Computed values

Zr2Ti3RuN6(0 1 0) surface (space group C2/m, monoclinic), 13.8 Å thick film by r2SCAN+D3(BJ) -> specific surface energy 2.99 J m⁻²
Pb2SO4F2(0 0 1) surface (space group C2/c, monoclinic), 12.3 Å thick film by MACE-MPA-0 (machine-learned potential) -> specific surface energy 0.25 J m⁻²
VW8(1 0 0) surface (space group I4/mmm, tetragonal), 4.7 Å thick film by MACE-MPA-0 (machine-learned potential) -> specific surface energy 4.21 J m⁻²
scheelite HfGeO4(1 0 1) surface, 13.2 Å thick film by MACE-MPA-0 (machine-learned potential) -> specific surface energy 1.40 J m⁻²